Computed values

crystal	symmetry	case	theory	result
tetragonal WAl$_2$	I4$_1$/amd	P = 4 GPa	MACE-MPA-0 (machine-learned potential)	mean atomic volume 14.6 Å³/atom
GaSe	-	sheet	PBEsol	ionisation energy 5.84 eV
magnesium chloride (MgCl$_2$)	-	2D slab	AM05	average in-plane Young's modulus of the sheet 35.92 N/m
CrGeAs	Pbca	-	PBE	largest local spin magnetic moment μ$_{spin}$ 2.710 μ_B